First-principles data

compound, space group, system, theory, result
YNiSiN (100), No. 129, film thickness 7.2 Å, r²SCAN, average nearest-neighbor distance 2.008 Å; slab thickness between the outermost nuclei 5.798 Å; minimum nearest-neighbour distance 1.744 Å
ordered PbS0.6Se0.4 (100), No. 12, film thickness 12.2 Å, PET-OMat-S (machine-learned potential), surface energy 0.35 J/m²